Computed values

Within HSE06-D3(BJ)//r2SCAN+rVV10, the etch step (*NH)SiF(CH3)2 + HF(g) + NH3(g) → *NH2 + NH3(g) + SiF2(CH3)2(g) (HF breaking the last Si-N back bond, with NH3 as the proton's relay) on α-cristobalite SiO2(101) slab terminated by 4.9 single Si–OH groups per nm² of surface (1.63 nm² slab model) (remark: not checked against measurements; a proton is already shared or passed in the adsorbed state) is found to have a co-adsorption energy of both molecules before reaction (negative if bound) of -1.58 eV.